## interstitial Cu in amorphous GeO$_2$, in the 0 charge state, mean over the most stable site of each cell
DD-PBE0 on r2SCAN geometries results
remark: not checked against measurements; a learned potential made the glass
solution energy (against a free Cu atom): -1.81 eV

## hcp Ru (P63/mmc), vanadium (V, which isn't a vacancy) on Ru's site
PBEsol results
remark: this method missed its lab check
relaxation volume: -0.5 Å³
slope of the formation energy with tensile biaxial strain in the (001) plane: 22 meV/%
slope of the formation energy with tensile strain under uniaxial stress along [100]: 8 meV/%

## amorphous InGaZnO4 (cooled at 270 K/ps), In atom (bonded to 5 O at 2.04 to 2.25 Å), defect-free, quenched sample 3
r2SCAN with semicore states results
remark: such values missed their lab check, which had only other elements; a learned potential made the glass
quadrupole coupling C_Q of ¹¹⁵In: -227 MHz

## AlMe2(OiPr) adsorbed on hydroxylated α-Al2O3(0001), with 15.3 bridging OH per nm², molecularly adsorbed at 0.73 per nm²
HSE06-D3//r2SCAN+rVV10 results
remark: not checked against measurements; counts from the monomer, though the vapour can be largely dimers
adsorption energy (negative if bound): -2.35 eV